* Si in Fd-3m, Cr on Si's site at the 30° Shockley partial, Burgers vector 1/6⟨112⟩, line along ⟨110⟩, glide plane (111), core structure: glide set, with its core atoms paired along the line, one defect per 15.4 Å of line: r2SCAN meta-GGA d_min(Cr–X) in bulk, X = any neighboring atom, charge state 0 2.41 angstrom, Lowdin charge of Cr, bulk defect in charge state 0 0.72 e, Hirshfeld magnetic moment of Cr in the bulk in charge state 0 2.75 μ_B, defect-induced volume change upon relaxation in the bulk, charge 0 3.4 Å3